DFT results

When WTeSe on PbFI is calculated with HSE06 with r²SCAN's spin-orbit shift, the calculated lower sheet's gap is 2.774 eV and the calculated upper sheet's gap is 1.493 eV.
We ran r²SCAN+rVV10 on the rhombohedral RbNdSe2(0001)/tetragonal CaMoO4(112) interface and found that its work of separation is 0.26 J/m², its shortest distance across is 2.69 Å and its interface dipole is -1.79 eV.
We ran r²SCAN+rVV10 on the interface between Pt(001) and CoO-terminated PtCoO2(01−11) and found that its work of separation is 2.91 J/m², its work of adhesion (at most twice the metal's surface energy) is 2.91 J/m², its contact angle is 80 degrees and its spacing is 1.29 Å.
When amorphous Sc2O3 on GaAs is calculated with r²SCAN with hybrid band edges (remark: a learned potential made the glass; this method failed its lab check), the electron barrier is 1.903 eV and the hole barrier is 2.642 eV.
We ran r²SCAN+rVV10 on the orthorhombic InOF(101)/monoclinic As2Se3(010) interface and found that its work of separation is 0.41 J/m², its shortest distance across is 2.82 Å and its interface dipole is 0.82 eV.
We ran r²SCAN on the a-B0.7Ga0.3O1.29N0.14/GaAs interface (remark: a learned potential made the glass; this method failed its lab check) and found that its insulator density is 2.538 g/cm³ and its insulator's optical permittivity is 2.407.
When the Ga0.25Al0.75Sb–InAs heterointerface, pseudomorphic on GaSb(001) is calculated with HSE06+SOC, the electron barrier from the first layer into the second is -1.387 eV, the hole barrier from the first layer into the second is 0.299 eV, the calculated first layer's gap is 1.350 eV and the calculated second layer's gap is 0.263 eV.
We ran r²SCAN+rVV10 on the interface between Cu(111) and NaF(001) and found that its spacing is 2.64 Å.
When the Mg0.75Zn0.25Se–Zn0.5Hg0.5Se heterointerface, pseudomorphic on InP(001) is calculated with HSE06+SOC, the electron barrier from the first layer into the second is -1.387 eV, the hole barrier from the first layer into the second is -0.876 eV, the calculated first layer's gap is 3.108 eV and the calculated second layer's gap is 0.845 eV.
We ran r²SCAN on interstitial Cl at the In0.5Al0.5As/InP(001) interface (sheet concentration of 1.43×10¹⁴ atoms/cm²) (remark: a nearly equal site gives another shift) and found that its segregation energy (from the interior of In0.5Al0.5As) is 0.09 eV and its shift of the band offsets (In0.5Al0.5As less InP) is -0.06 eV.
We ran r²SCAN on TaPd3 on AlAs(110) and found that its interface energy is 0.59 J/m².
When the a-Ga0.7Zr0.3O1.41N0.16/GaN interface is calculated with dielectric-dependent PBE0 (remark: a learned potential made the glass), the calculated insulator gap is 4.690 eV.